When the (110) surface plane of Ag2Cu3Al8 (space group Cmmm, orthorhombic) (20.5 Å thin film) is calculated with AM05, the electron work function is 4.1 eV. We ran SG4 on the (110) surface plane of NiAu2Zn (space group P4mm, tetragonal) (6.0 Å thin film) and found that its electron work function is 4.8 eV. We ran r2SCAN meta-GGA on the (11-20) surface of Y4PtZn2Al (space group R-3m) (5.0 Å film) and found that its electron work function is 3.2 eV. We ran r2SCAN+SOC on the (110) surface plane of WIr2Al (space group P4/mmm, tetragonal) (4.0 Å thin film) and found that its electron work function is 4.9 eV. When the (100) surface of CaTiIr2Ge (space group I-4m2) (6.0 Å film) is calculated with HSE06 hybrid DFT, the electron work function is 3.7 eV. We ran HSE12s on the (010) surface of Hf2CrN3 (space group Immm) (8.9 Å film) and found that its electron work function is 2.1 eV. When the (100) surface plane of Sr2Cu3O5 (space group Cmmm, orthorhombic) (3.9 Å thin film) is calculated with DFT (PBEsol), the electron work function is 4.4 eV. We ran r2SCAN+rVV10 on the (100) surface plane of TiCoNiZn (space group I-4m2, tetragonal) (5.8 Å thin film) and found that its electron work function is 4.4 eV. We ran vdW-DF-cx on the (100) surface plane of Ir4Ni (space group I4/m, tetragonal) (14.9 Å thin film) and found that its electron work function is 5.2 eV. When the (0001) surface of Ag3CuIn3 (space group P63/mmc) (11.2 Å film) is calculated with HSEsol, the electron work function is 4.3 eV. When the (010) surface plane of LiAuP2 (space group C2/m, monoclinic) (14.5 Å thin film) is calculated with HSEsol, the electron work function is 5.2 eV. We ran r2SCAN meta-GGA on the (100) surface plane of BaIrRhSi2 (space group I-4m2, tetragonal) (8.2 Å thin film) and found that its electron work function is 3.8 eV.